LiZnN (311) in F-43m, #216, outermost layer a half layer of Li, subsurface N, from the bulk band edges | HSE06 | electron affinity 1.66 eV